First-principles data

hexagonal molybdenum(VI) oxide [P6<sub>3</sub>] by DFT-HSE06 -> static relative permittivity 13.2 [measured: MoO3 (Pnma): static permittivity 35 (298 K)]
beta-cristobalite SiO2 [I-42d] by DFT-r2SCAN -> static relative permittivity 3.8 [measured: SiO2 (amorphous): static permittivity 3.9 (298 K)]
tetragonal tristrontium silicate [P4/ncc] by r²SCAN0 -> static relative permittivity 12.2
trigonal SrLa<sub>4</sub>Ti<sub>4</sub>O<sub>15</sub> [P-3c1] by DFT-r2SCAN -> static relative permittivity 74.2 [measured: static permittivity 43.7 (ceramic, microwave frequency, 98.9% dense)]
KLiLu2O4 [R3m] by DFT-HSE06 -> static relative permittivity 16.0
tetragonal Hf<sub>3</sub>Zr<sub>4</sub>TiO<sub>16</sub> [I-4m2] by DFT-r2SCAN -> static relative permittivity 34.2
LiBiO3 [R-3] by DFT-r2SCAN -> static relative permittivity 13.4
tetragonal CaSm<sub>2</sub>Se<sub>4</sub> [I-42d] by HSEsol -> static relative permittivity 19.4
hexagonal LiSrAsO<sub>4</sub> [P6<sub>3</sub>] by DFT-r2SCAN -> static relative permittivity 8.4
Ag2CdGeS4 [Pmn21] by r²SCANh -> static relative permittivity 8.7
monoclinic Ga<sub>5</sub>Al<sub>5</sub>Sb<sub>8</sub>As<sub>2</sub> [P2] by r²SCANh -> static relative permittivity 12.6
monoclinic KHI<sub>2</sub> [P2<sub>1</sub>/m] by r²SCANh -> static relative permittivity 8.6